{"compound": "ScOCl", "space_group": "No. 12", "method": "rVV10", "cell volume per atom [A^3/atom]": 18.2}
{"compound": "Ce2AgAuSi2", "space_group": "P3m1", "system": "-4.5% uniaxial strain along [1-100]", "method": "PBEsol+SOC", "remark": "doubtful: the average over energy may be far from the value at the Fermi level itself, and can even change the other way", "electronic density of states near the Fermi level (within about 0.2 eV) [states/eV per atom]": 2.757}
{"compound": "Re3NbS4Se4", "space_group": "No. 187", "method": "rev-vdW-DF2", "electronic density of states near the Fermi level (within about 0.4 eV) [states/eV per atom]": 0.736}
{"compound": "1T-PtS2", "system": "+4.5% shear deformation between [11-20] and [0001]", "method": "r2SCAN+D3(BJ)", "remark": "doubtful", "average electron effective mass [m_0]": 0.29}
{"compound": "FeSc2CaO6", "space_group": "No. 148", "method": "WC", "remark": "doubtful: it includes the strain energy of another functional's geometry", "formation enthalpy [eV atom⁻¹]": -2.69}
{"compound": "SnTa4C2As", "space_group": "No. 187", "system": "under biaxial strain of +2.4% in the (0001) plane", "method": "DFT (PBEsol)", "electronic density of states near the Fermi level (within about 0.2 eV) [states/eV per atom]": 0.351, "energy difference ΔE with respect to the unstrained lattice [meV atom⁻¹]": 11.29, "half-trace of the in-plane stress tensor (compression negative) [GPa]": 5.437}
{"compound": "zinc-blende CdS", "space_group": "F-43m", "system": "+0.75% shear strain between [110] and [001]", "method": "HSE06 hybrid DFT", "mean nearest-neighbour (NN) spacing [Å]": 2.547, "shortest Cd–neighbor distance in the first coordination shell [Å]": 2.547, "largest Cd–ligand distance in the first coordination shell [Å]": 2.550}
{"compound": "Al4GaPAs4", "space_group": "No. 160", "method": "DFT (PBEsol)", "formation enthalpy [eV atom⁻¹]": -0.43}
{"compound": "Mg4PbS3Se2", "space_group": "No. 44", "method": "r2SCAN+rVV10", "cell volume per atom [A^3/atom]": 26.0}
{"compound": "SrV2O4", "space_group": "Cmcm", "system": "on the lattice of CaV2O4", "method": "DFT (PBEsol)", "calculated bandgap energy [eV]": 0.00}
{"compound": "Al2Co3Se6", "space_group": "No. 146", "system": "parallel spin configuration", "method": "v2-sregTM", "net magnetic moment μ [μB/atom]": 0.56}
{"compound": "PtV3N", "space_group": "No. 221", "method": "BEEF-vdW", "remark": "without LO-TO splitting", "highest optical phonon frequency at Γ [cm^-1]": 696}